Within GGA-PBEsol, RhZn2Ga(0001) surface (P6_3/mmc) (11.9 Å thin film) is found to have a surface energy γ of 1.22 J/m².
Within DFT-LDA, HgZn2Te3(010) surface (Imm2) (19.7 Å thin film) (remark: doubtful: it includes the strain energy of another functional's geometry) is found to have a surface energy γ of 0.41 J/m².